Formula  Case  Method  a_iso(¹⁴N) [MHz]  Nitrogen-14 anisotropic hyperfine parameter (A∥ − a)/2 [MHz]  Quadrupolar coupling constant C_Q for nitrogen-14 [MHz]  Quadrupolar asymmetry parameter η_Q  ∫(ρ↑ − ρ↓) dV over the atom's Voronoi cell [electrons]  Local s-channel spin population (PAW-sphere projection) [electrons]
AlN  O–Ca defect pair (ON–CaAl), charge +1, spin 1/2, about C1 symmetry, nucleus: N with 4 Al at 1.85 to 1.91 Å, 2.81 Å from the atom with the most spin  hybrid DFT (HSE06)  3.38  3.19  -0.13  0.52  0.055  0.002